Simulation summary

tetragonal GaAlN2(110) surface (P4/mmm), 10.3 Å thick film / DFT (PBEsol) / electron affinity (EA) 3.7 eV
cubic KI(110) surface (Pm-3m), 6.1 Å thick film / HSEsol / calculated minimum direct band gap 4.052 eV [observed: bulk KI (Fm-3m): band gap 6.3 eV]
trigonal CdZnSSe (P3m1), neutral Cd self-interstitial (Cd_{i}), +1% biaxial epitaxial strain on (0001) (ordered-phase indexing), 36-atom simulation cell, elemental phases as reference / DFT (PBE) / defect formation enthalpy ΔH_f 2.3 eV
hexagonal MoNbN2 (P-6m2), neutral Mo vacancy defect (v_{Mo}), 36-atom supercell / DFT (PBEsol) (remark: doubtful) / average DOS within approximately ±0.4 eV of the Fermi level 0.328 states/eV per atom
layered hexagonal AlN(10-10) surface (P63/mmc), 11.4 Å thick film / PBE0@PBE / calculated energy band gap 3.8 eV [observed: bulk AlN (phase not stated): band gap 6.2 eV (298 K, second group's measurement, ±0.1 eV, optical absorption)]
tetragonal RuAl2(110) surface (I4/mmm), 17.8 Å thick film / DFT (PBE) / average nearest-neighbor distance 2.577 Å / distance between the top and bottom atomic planes of the slab 15.72 Å / minimum nearest-neighbour distance 2.521 Å
MgZnO2 (P3m1), Ga substituting for Zn, 1 in 9 / DFT (PBE) / lattice constant a 3.306 Å / lattice parameter c 5.228 Å / mean dopant-site bond length (CN = 4) 1.913 Å / ΔV_atom/V_atom 0.780 %
Hf2TiVO8 (P1), neutral V-on-Hf antisite (site 2 of 2), 36-atom cell / r2SCAN meta-GGA / total magnetic moment per cell 4 Bohr magnetons / max. atomic spin moment m_s 0.801 Bohr magnetons